Calculated properties

formula; case; functional; remark; result
amorphous InGaZnO4 generated with a cooling rate of 270 K/ps; "Zn atom (bonded to 4 O; 2.91 Å from the defect) at interstitial H (charge +1; as a hydroxyl; nearest metals Ga at 2.4 Å, In at 2.6 Å, In at 2.8 Å, Zn at 2.9 Å and Ga at 3.1 Å)"; LAK on r²SCAN geometries; "such values missed their lab check; a learned potential made the glass"; quadrupole coupling C_Q of ⁶⁷Zn 25.1 MHz
α-cristobalite SiO2(101) surface with 4.9 single silanol groups per nm²; "band of the bend of OH bonded to Si (mixed with the motion of the slab's own bonds; Si-O stretch of OH bonded to Si; 8 modes per cell), 1.6 nm² surface cell"; r²SCAN+rVV10; such values missed their lab check in r2SCAN+rVV10; harmonic wavenumber (intensity-weighted mean) 952 cm-1